crystal  space group  case  method  remark  result
LaAu2ZnGa  I-4m2  -  DFT-PBEsol  -  average DOS within approximately ±0.2 eV of the Fermi level 0.624 states/eV per atom
CuZrP2  P4/nmm  -  MS-B86bl  -  average DOS within approximately ±0.2 eV of the Fermi level 0.319 states/eV per atom
MgY2Cu2  P4/mbm  -  DFT-r2SCAN  doubtful  average DOS within approximately ±0.2 eV of the Fermi level 0.923 states/eV per atom
(110) Ra2LuMoO6 surface  Fm-3m  8.9 Å film  r2SCAN+D3(BJ)  -  average DOS within approximately ±0.2 eV of the Fermi level 0.493 states/eV per atom
Bi3Se3O  P63/m  (0001) surface, 15.1 Å film  r2SCAN+rVV10  -  average DOS within approximately ±0.2 eV of the Fermi level 0.404 states/eV per atom
CaFeNiAs2  I-4m2  (100) surface, 4.0 Å film  PBEsol+SOC  not the ground state  average DOS within approximately ±0.2 eV of the Fermi level 0.624 states/eV per atom; maximum local spin moment 2.330 μ_B; maximum absolute local orbital moment 0.039 μ_B
ScHf3Te8  C2/m  two-dimensional (2D) nanosheet, 1 layer  optB88-vdW  -  average DOS within approximately ±0.2 eV of the Fermi level 0.212 states/eV per atom
(010) Ba2AgIn2 surface  C2/m  7.8 Å film  DFT-PBEsol  -  average DOS within approximately ±0.2 eV of the Fermi level 0.674 states/eV per atom